According to LAK, Ti4PAsBiSb in P2/m (+3% biaxial strain in the (001) plane, other dimensions held) has a density of states N(E) averaged over approximately EF ± 0.2 eV of 0.636 states/eV per atom. At the HSE06 level, Mg2 S4 Zr1 in C2/m, no. 12 shows a theoretical band gap of 2.16 eV.